wurtzite Al0.67Sc0.33N(0001) film sandwiched between Ti-terminated TiN(111) electrodes under short-circuit conditions, 8 cation planes thick, ordered alloy with zigzag chains of the rarer cation, rock-salt TiN strained to fit the film, single domain, with 1/3 N added for each outermost cation at its top interface, polarized away from the top interface, at the interface that the polarization points toward
functional: r²SCAN+rVV10
remark: not checked against measurements; the electrode is strained by up to 5.6%; an interface reacted
areal density of Sc(film)–Ti(electrode) contacts: 25.3 per nm²
minimum Sc(film)–Ti(electrode) interatomic distance d_min: 2.77 Å
average Sc(film)–Ti(electrode) contact distance: 3.69 Å
areal density of Al(film)–Ti(electrode) contacts: 21.7 per nm²
minimum Al(film)–Ti(electrode) interatomic distance d_min: 3.02 Å
average Al(film)–Ti(electrode) contact distance: 3.04 Å

wurtzite Ga0.67Sc0.33N(0001) film sandwiched between Ti-terminated TiN(111) electrodes under short-circuit conditions, 8 cation planes thick, ordered alloy with zigzag chains of the rarer cation, rock-salt TiN strained to fit the film, single domain, at the interface that the polarization points away from
functional: r²SCAN+rVV10
remark: not checked against measurements; an interface reacted
areal density of Sc(film)–Ti(electrode) contacts: 10.6 per nm²
minimum Sc(film)–Ti(electrode) interatomic distance d_min: 2.95 Å
average Sc(film)–Ti(electrode) contact distance: 3.00 Å